Relaxed structures from a DFT study of the etch step (*O)3SiF + HF(g) + H2O(g) → (*O)2SiF2 + *OH + H2O(g) (HF breaking the Si-O back bond, with H2O as the proton's relay; biaxially strained by -4%) on α-cristobalite SiO2(101) with 4.9 single silanols per nm²

They can include metastable forms, forms that only their symmetry keeps from distorting, and reference structures, such as a clean host or a free molecule. Many lattices were held, and may come from another functional. Learned potentials proposed many of the starting structures, and made any amorphous part.

A slab (2 F, 18 H, 64 O and 32 Si atoms), relaxed in r2SCAN+rVV10 with the first 40 atoms held:
116
Lattice="12.3424 0 0 -1.9703 12.1841 0 0 0 25" pbc="T T F"
H 6.797 2.701 6
H 3.218 5.747 6
H -0.36 8.793 6
H 8.404 11.839 6
H 1.661 0.176 6.474
H 10.425 3.222 6.474
H 6.847 6.269 6.474
H 3.269 9.315 6.474
O 5.626 1.058 7.332
O 2.048 4.104 7.332
O 10.812 7.15 7.332
O 7.234 10.196 7.332
Si 6.325 2.44 7.355
Si 2.747 5.486 7.355
Si -0.831 8.532 7.355
Si 7.933 11.579 7.355
Si 2.164 0.283 7.843
O 8.896 0.497 7.774
Si 10.928 3.329 7.843
O 5.318 3.543 7.774
Si 7.35 6.375 7.843
O 1.74 6.589 7.774
Si 3.772 9.421 7.843
O 10.504 9.635 7.774
O 0 2.703 7.898
O 8.764 5.749 7.898
O 5.186 8.795 7.898
O 1.608 11.841 7.898
Si 5.022 0.016 8.345
O 2.288 1.766 8.29
Si 1.444 3.062 8.345
O 11.052 4.812 8.29
Si 10.209 6.108 8.345
O 7.474 7.858 8.29
Si 6.63 9.154 8.345
O 3.896 10.904 8.29
O 7.493 2.474 8.414
O 3.915 5.52 8.414
O 0.337 8.566 8.414
O 9.101 11.613 8.414
Si 8.747 1.618 8.916
Si 5.165 4.664 8.918
Si 1.587 7.71 8.923
Si 10.353 10.754 8.924
O 10.032 2.571 8.962
O 6.455 5.612 8.961
O 2.879 8.659 8.96
O -0.7 11.706 8.959
O 5.014 0.681 9.828
O 1.473 3.754 9.804
O 10.194 6.774 9.824
O 6.661 9.826 9.816
O 8.541 0.984 10.392
O 4.933 4.036 10.387
O 1.353 7.108 10.402
O 10.136 10.139 10.399
O 0.091 2.016 11.183
Si 0.766 3.486 11.22
O 5.266 8.119 11.237
Si 5.986 9.564 11.247
Si 4.335 0.427 11.266
O 8.825 5.108 11.311
Si 9.529 6.564 11.276
O 1.726 11.131 11.282
O -0.334 4.625 11.521
O 4.89 10.723 11.54
O 3.255 1.569 11.618
O 8.455 7.721 11.599
Si 9.138 1.174 11.885
Si 5.508 4.19 11.894
Si 1.925 7.229 11.916
Si -1.624 10.3 11.909
O 6.924 3.429 12.048
O 3.356 6.489 12.037
O 10.545 0.434 12.099
O -0.214 9.534 12.068
O 9.392 2.722 12.252
O 5.804 5.734 12.272
O 2.221 8.765 12.345
O -1.32 11.85 12.26
O 5.465 0.537 12.438
Si 12.052 0.97 12.363
O 1.857 3.603 12.408
Si 8.4 3.993 12.392
O 10.655 6.658 12.435
Si 4.845 7.027 12.357
O 7.057 9.706 12.444
Si 1.265 10.076 12.428
Si 4.773 11.798 12.727
Si 3.104 2.664 12.818
Si -0.468 5.655 12.774
Si 8.327 8.771 12.845
O 8.059 0.528 12.925
O 4.461 3.534 12.93
O 0.884 6.526 12.929
O 9.657 9.672 12.943
O -0.15 1.706 13.807
O 8.391 4.517 13.929
O 5.061 7.632 13.854
O 1.275 10.734 13.9
O 11.454 4.845 14.119
H 4.587 8.434 14.102
F 4.534 11.028 14.093
H 0.74 1.67 14.205
O 2.697 2 14.233
H -0.573 3.933 14.202
H 9.243 4.8 14.296
O 8.091 8.051 14.265
H 2.036 11.187 14.277
H 7.196 7.723 14.427
H 7.603 1.614 14.584
H 3.415 1.592 14.759
H 7.147 3.027 14.991
O 7.025 2.088 15.201
H 5.686 1.449 15.303
F 4.842 0.941 15.382

A slab (2 F, 16 H, 63 O and 32 Si atoms), relaxed in r2SCAN+rVV10 with the first 40 atoms held:
113
Lattice="12.3424 0 0 -1.9703 12.1841 0 0 0 25" pbc="T T F"
H 6.797 2.701 6
H 3.218 5.747 6
H -0.36 8.793 6
H 8.404 11.839 6
H 1.661 0.176 6.474
H 10.425 3.222 6.474
H 6.847 6.269 6.474
H 3.269 9.315 6.474
O 5.626 1.058 7.332
O 2.048 4.104 7.332
O 10.812 7.15 7.332
O 7.234 10.196 7.332
Si 6.325 2.44 7.355
Si 2.747 5.486 7.355
Si -0.831 8.532 7.355
Si 7.933 11.579 7.355
Si 2.164 0.283 7.843
O 8.896 0.497 7.774
Si 10.928 3.329 7.843
O 5.318 3.543 7.774
Si 7.35 6.375 7.843
O 1.74 6.589 7.774
Si 3.772 9.421 7.843
O 10.504 9.635 7.774
O 0 2.703 7.898
O 8.764 5.749 7.898
O 5.186 8.795 7.898
O 1.608 11.841 7.898
Si 5.022 0.016 8.345
O 2.288 1.766 8.29
Si 1.444 3.062 8.345
O 11.052 4.812 8.29
Si 10.209 6.108 8.345
O 7.474 7.858 8.29
Si 6.63 9.154 8.345
O 3.896 10.904 8.29
O 7.493 2.474 8.414
O 3.915 5.52 8.414
O 0.337 8.566 8.414
O 9.101 11.613 8.414
Si 8.743 1.617 8.919
Si 5.165 4.665 8.923
Si 1.586 7.712 8.926
Si 10.351 10.756 8.92
O 10.033 2.562 8.963
O 6.453 5.615 8.959
O 2.876 8.661 8.957
O -0.698 11.702 8.958
O 5.089 0.64 9.846
O 1.467 3.751 9.806
O 10.175 6.789 9.819
O 6.708 9.798 9.818
O 8.483 0.967 10.386
O 4.932 4.051 10.397
O 1.348 7.138 10.417
O 10.115 10.154 10.395
H 5.036 11.535 10.663
O 0.04 2.026 11.157
Si 0.733 3.487 11.21
O 8.739 5.137 11.247
Si 5.923 9.618 11.213
Si 4.361 0.439 11.271
Si 9.466 6.582 11.256
O 5.166 8.19 11.277
O 4.815 10.807 11.261
O 1.694 11.17 11.299
O 3.256 1.599 11.489
O -0.354 4.639 11.499
O 8.409 7.757 11.584
Si 9.063 1.204 11.897
Si 5.466 4.223 11.923
Si 1.876 7.254 11.948
Si 10.655 10.333 11.912
O 10.475 0.457 12.089
O 6.879 3.472 12.115
O 3.304 6.527 12.104
O -0.27 9.577 12.086
O 9.35 2.764 12.171
Si 11.974 1.001 12.347
O 5.737 5.775 12.29
O -1.385 11.884 12.274
O 1.811 3.572 12.418
Si 8.373 4.042 12.385
O 10.589 6.643 12.424
Si 4.796 7.079 12.397
O 2.139 8.79 12.415
O 6.965 9.741 12.438
Si 1.216 10.115 12.419
O 5.39 0.634 12.499
Si 3.078 2.623 12.743
Si -0.523 5.655 12.757
Si 8.244 8.81 12.825
O 4.387 3.547 12.918
O 0.812 6.549 12.934
O 9.579 9.715 12.931
O 8.021 0.585 12.952
Si 6.567 0.237 13.505
O -0.231 1.758 13.784
O 1.324 10.918 13.841
O 8.474 4.636 13.877
O 5.031 7.687 13.888
H 4.77 8.602 14.049
F 4.51 10.909 13.976
O 2.678 1.802 14.093
H 11.687 3.894 14.143
O 11.429 4.828 14.1
H 3.043 0.912 14.198
H 0.672 1.744 14.15
H 9.358 4.831 14.222
O 8.038 8.101 14.254
H 7.179 7.687 14.411
H 1.276 10.401 14.65
F 6.324 1.063 14.822

A slab (2 F, 16 H, 63 O and 32 Si atoms), relaxed in r2SCAN+rVV10 with the first 40 atoms held:
113
Lattice="12.3424 0 0 -1.9703 12.1841 0 0 0 25" pbc="T T F"
H 6.797 2.701 6
H 3.218 5.747 6
H -0.36 8.793 6
H 8.404 11.839 6
H 1.661 0.176 6.474
H 10.425 3.222 6.474
H 6.847 6.269 6.474
H 3.269 9.315 6.474
O 5.626 1.058 7.332
O 2.048 4.104 7.332
O 10.812 7.15 7.332
O 7.234 10.196 7.332
Si 6.325 2.44 7.355
Si 2.747 5.486 7.355
Si -0.831 8.532 7.355
Si 7.933 11.579 7.355
Si 2.164 0.283 7.843
O 8.896 0.497 7.774
Si 10.928 3.329 7.843
O 5.318 3.543 7.774
Si 7.35 6.375 7.843
O 1.74 6.589 7.774
Si 3.772 9.421 7.843
O 10.504 9.635 7.774
O 0 2.703 7.898
O 8.764 5.749 7.898
O 5.186 8.795 7.898
O 1.608 11.841 7.898
Si 5.022 0.016 8.345
O 2.288 1.766 8.29
Si 1.444 3.062 8.345
O 11.052 4.812 8.29
Si 10.209 6.108 8.345
O 7.474 7.858 8.29
Si 6.63 9.154 8.345
O 3.896 10.904 8.29
O 7.493 2.474 8.414
O 3.915 5.52 8.414
O 0.337 8.566 8.414
O 9.101 11.613 8.414
Si 8.742 1.616 8.92
Si 5.166 4.661 8.926
Si 1.585 7.709 8.925
Si 10.352 10.758 8.92
O 10.032 2.566 8.958
O 6.454 5.612 8.959
O 2.876 8.668 8.972
O -0.695 11.701 8.959
O 5.061 0.664 9.831
O 1.47 3.742 9.811
O 10.174 6.771 9.827
O 6.657 9.807 9.82
O 8.502 0.976 10.381
O 4.934 4.037 10.398
O 1.345 7.126 10.412
O 10.13 10.155 10.398
H 3.826 10.173 11.112
O 0.035 2.006 11.154
Si 0.736 3.462 11.213
O 5.32 7.979 11.182
Si 5.919 9.492 11.216
Si 4.364 0.413 11.252
O 8.768 5.088 11.268
Si 9.479 6.543 11.269
O 1.81 11.083 11.261
O 3.188 1.491 11.505
O -0.344 4.618 11.51
O 4.668 10.503 11.452
O 8.417 7.713 11.6
Si 9.069 1.153 11.887
Si 5.47 4.128 11.93
Si 1.897 7.214 11.936
Si 10.667 10.332 11.917
O 10.485 0.41 12.075
O 6.897 3.394 12.091
O 3.326 6.484 12.053
O -0.244 9.597 12.087
O 9.356 2.704 12.233
Si 11.967 0.986 12.348
O -1.372 11.879 12.297
O 1.818 3.528 12.418
Si 8.379 3.989 12.398
O 5.734 5.655 12.382
O 10.61 6.626 12.429
Si 4.834 6.985 12.365
O 2.178 8.756 12.389
O 6.965 9.696 12.425
Si 1.25 10.083 12.417
O 5.388 0.642 12.475
Si 3.051 2.538 12.748
Si -0.507 5.634 12.769
Si 8.258 8.784 12.825
O 8.03 0.471 12.914
O 4.392 3.417 12.899
O 0.838 6.521 12.932
O 9.59 9.694 12.921
Si 6.564 0.348 13.51
O -0.26 1.755 13.78
O 5.03 7.679 13.824
O 8.44 4.602 13.886
H 4.779 8.602 13.941
O 1.338 10.854 13.854
O 2.643 1.734 14.105
H 11.682 3.869 14.142
O 11.446 4.809 14.112
H 2.916 0.807 14.173
H 0.631 1.726 14.172
H 9.314 4.806 14.248
F 4.363 11.103 14.174
O 8.058 8.095 14.265
H 7.213 7.656 14.424
H 2.124 10.675 14.383
F 6.398 1.355 14.706

A slab (2 F, 16 H, 63 O and 32 Si atoms), relaxed in r2SCAN+rVV10 with the first 40 atoms held:
113
Lattice="12.3424 0 0 -1.9703 12.1841 0 0 0 25" pbc="T T F"
H 6.797 2.701 6
H 3.218 5.747 6
H -0.36 8.793 6
H 8.404 11.839 6
H 1.661 0.176 6.474
H 10.425 3.222 6.474
H 6.847 6.268 6.474
H 3.269 9.315 6.474
O 5.626 1.058 7.332
O 2.048 4.104 7.332
O 10.812 7.15 7.332
O 7.234 10.196 7.332
Si 6.326 2.44 7.355
Si 2.747 5.486 7.355
Si -0.831 8.532 7.355
Si 7.933 11.578 7.355
Si 2.164 0.283 7.843
O 8.896 0.497 7.774
Si 10.928 3.329 7.843
O 5.318 3.543 7.774
Si 7.35 6.375 7.843
O 1.74 6.589 7.774
Si 3.772 9.421 7.843
O 10.504 9.635 7.774
O 0 2.703 7.898
O 8.764 5.749 7.898
O 5.186 8.795 7.898
O 1.608 11.841 7.898
Si 5.022 0.016 8.345
O 2.288 1.766 8.29
Si 1.444 3.062 8.345
O 11.052 4.812 8.29
Si 10.209 6.108 8.345
O 7.474 7.858 8.29
Si 6.63 9.154 8.345
O 3.896 10.904 8.29
O 7.493 2.474 8.414
O 3.915 5.52 8.414
O 0.337 8.566 8.414
O 9.101 11.612 8.414
Si 8.743 1.618 8.921
Si 5.166 4.662 8.924
Si 1.586 7.709 8.924
Si 10.352 10.757 8.923
O 10.033 2.567 8.959
O 6.455 5.612 8.958
O 2.876 8.666 8.97
O -0.696 11.702 8.961
O 5.048 0.672 9.828
O 1.463 3.738 9.814
O 10.213 6.781 9.818
O 6.636 9.805 9.824
O 8.507 1.005 10.395
O 4.938 4.034 10.395
O 1.348 7.108 10.404
O 10.123 10.163 10.406
Si 4.344 0.442 11.249
O 0.027 2.012 11.175
Si 0.727 3.471 11.215
O 8.751 5.091 11.193
Si 9.478 6.539 11.228
O 5.298 7.998 11.215
Si 5.88 9.514 11.221
H 3.782 10.109 11.31
O 1.751 11.13 11.282
O 4.639 10.539 11.428
O 3.179 1.54 11.489
O -0.356 4.63 11.502
O 8.414 7.714 11.522
Si 9.053 1.19 11.906
Si 5.462 4.159 11.928
Si 1.888 7.231 11.931
Si 10.64 10.329 11.935
O 10.464 0.445 12.118
O 6.893 3.43 12.118
O 3.307 6.494 12.094
O -0.27 9.603 12.123
O 9.346 2.744 12.265
O 2.162 8.785 12.33
O -1.412 11.873 12.33
Si 11.955 1 12.375
O 1.802 3.555 12.427
Si 8.375 4.035 12.367
O 5.74 5.687 12.353
O 10.565 6.611 12.433
Si 4.811 7.008 12.408
O 6.964 9.719 12.407
Si 1.228 10.102 12.427
O 5.363 0.684 12.473
Si 3.046 2.572 12.743
Si -0.52 5.647 12.758
Si 8.221 8.759 12.754
O 8.002 0.523 12.925
O 4.381 3.458 12.901
O 0.804 6.559 12.921
O 9.557 9.656 12.922
Si 6.533 0.444 13.529
O -0.247 1.775 13.804
O 8.515 4.768 13.813
O 4.862 7.726 13.85
O 1.355 10.834 13.879
O 2.642 1.76 14.099
H -0.619 3.889 14.15
O 11.436 4.815 14.103
O 7.823 7.954 14.112
H 2.953 0.848 14.19
H 0.653 1.743 14.175
H 9.416 4.751 14.181
H 8.115 7.034 14.19
H 5.741 7.919 14.209
F 4.33 11.247 14.264
H 2.152 10.628 14.383
F 6.38 1.533 14.656

A slab (2 F, 16 H, 63 O and 32 Si atoms), relaxed in r2SCAN+rVV10 with the first 40 atoms held:
113
Lattice="12.3424 0 0 -1.9703 12.1841 0 0 0 25" pbc="T T F"
H 6.797 2.701 6
H 3.218 5.747 6
H -0.36 8.793 6
H 8.404 11.839 6
H 1.661 0.176 6.474
H 10.425 3.222 6.474
H 6.847 6.269 6.474
H 3.269 9.315 6.474
O 5.626 1.058 7.332
O 2.048 4.104 7.332
O 10.812 7.15 7.332
O 7.234 10.196 7.332
Si 6.325 2.44 7.355
Si 2.747 5.486 7.355
Si -0.831 8.532 7.355
Si 7.933 11.579 7.355
Si 2.164 0.283 7.843
O 8.896 0.497 7.774
Si 10.928 3.329 7.843
O 5.318 3.543 7.774
Si 7.35 6.375 7.843
O 1.74 6.589 7.774
Si 3.772 9.421 7.843
O 10.504 9.635 7.774
O 0 2.703 7.898
O 8.764 5.749 7.898
O 5.186 8.795 7.898
O 1.608 11.841 7.898
Si 5.022 0.016 8.345
O 2.288 1.766 8.29
Si 1.444 3.062 8.345
O 11.052 4.812 8.29
Si 10.209 6.108 8.345
O 7.474 7.858 8.29
Si 6.63 9.154 8.345
O 3.896 10.904 8.29
O 7.493 2.474 8.414
O 3.915 5.52 8.414
O 0.337 8.566 8.414
O 9.101 11.613 8.414
Si 8.74 1.612 8.934
Si 5.166 4.665 8.921
Si 1.588 7.71 8.929
Si 10.353 10.757 8.923
O 10.034 2.559 8.961
O 6.456 5.614 8.959
O 2.878 8.661 8.961
O -0.695 11.701 8.962
O 5.058 0.744 9.779
O 1.489 3.732 9.815
O 10.27 6.749 9.825
O 6.524 9.873 9.805
O 8.503 1.014 10.428
O 4.95 4.054 10.403
O 1.38 7.114 10.417
O 10.123 10.157 10.404
Si 4.455 0.489 11.238
O 0.115 1.952 11.165
Si 0.781 3.424 11.221
O 8.842 4.989 11.168
Si 9.57 6.435 11.233
O 5.394 8.048 11.276
Si 6.04 9.526 11.301
O 1.996 11.146 11.333
O 3.229 1.511 11.527
O -0.323 4.555 11.527
O 8.489 7.574 11.545
Si 9.099 1.148 11.938
Si 5.479 4.194 11.929
Si 1.946 7.221 11.938
O -0.104 9.635 11.923
Si -1.578 10.276 11.893
O 4.987 10.556 12.007
O 10.523 0.412 12.062
O 6.903 3.418 12.105
O 3.384 6.499 12.067
O 5.598 0.805 12.34
H 6.145 1.599 12.253
O 9.367 2.694 12.325
O 7.322 9.698 12.264
O -1.365 11.815 12.35
Si 12.015 0.946 12.36
O 1.852 3.531 12.435
Si 8.409 3.99 12.368
O 5.8 5.706 12.365
O 10.643 6.531 12.444
Si 4.868 7.033 12.431
O 2.23 8.747 12.398
Si 1.363 10.106 12.399
Si 3.095 2.555 12.767
Si -0.438 5.579 12.782
Si 8.435 8.653 12.754
O 4.424 3.467 12.911
O 0.888 6.49 12.919
O 9.819 9.468 12.924
O 8.091 0.528 13.041
Si 5.297 11.367 13.379
O -0.214 1.73 13.787
O 8.528 4.757 13.799
O 4.91 7.726 13.886
O 1.305 10.827 13.861
O 2.705 1.754 14.131
O 11.515 4.764 14.136
O 7.948 7.92 14.12
H 2.972 0.823 14.185
H 0.675 1.692 14.183
H -0.566 3.829 14.174
H 9.423 4.734 14.181
H 8.147 6.974 14.191
H 5.78 7.936 14.258
H 2.142 10.828 14.343
F 4.002 11.507 14.286
F 6.185 10.551 14.407
